At the r2SCAN level, neutral $\mathrm{Vac_{Ge}}$ (4-fold site) in calcium silver zinc germanide (Ca$_{2}$AgZn$_{4}$Ge$_{3}$) [No. 115] (pure-element reservoirs, 30-atom supercell) (remark: doubtful: it includes the strain energy of another functional's geometry) shows a formation energy of 2.09 eV.
According to WC, neutral $\mathrm{Vac_{As}}$ (site 2 of 3) in Al6 As3 P1 Sb2 [No. 6] (pure-element reservoirs, 24-atom supercell) (remark: doubtful: it includes the strain energy of another functional's geometry) has a formation energy of 3.35 eV.
At the MACE-MPA-0 (machine-learned potential) level, neutral $\mathrm{Vac_{Al}}$ (site 2 of 4) in Al4 As3 Ga1 P2 [No. 44] (pure-element reservoirs, 30-atom supercell) shows a formation energy of 3.75 eV.
According to r2SCAN, neutral $\mathrm{H_{i}}$ in yttrium ruthenium cobalt silicide (Y$_{2}$RuCoSi$_{2}$) [No. 115] (pure-element reservoirs, 24-atom supercell) has a formation energy of -0.68 eV.